| crystal | symmetry | system | method | mean outward shift of the defect site's first shell of neighbours [Å] | largest shift of a host atom [Å] |
|---|---|---|---|---|---|
| monoclinic W2Mo3 | C2/m | neutral Mo vacancy (site 2 of 2), 25-site supercell | DFT (PBEsol) | -0.017 | 0.025 |
| hcp zirconium | - | neutral Zr vacancy, 36-site supercell | DFT (PBE) | -0.019 | 0.040 |
| rhombohedral Hf2Zr2C3N | R-3m | neutral C vacancy (next to 6 Zr), 32-site supercell | DFT (PBEsol) | 0.065 | 0.065 |
| InGa2Al2As5 | Imm2 | neutral Al vacancy (site 2 of 2), 30-atom cell | DFT-LDA | -0.268 | 0.357 |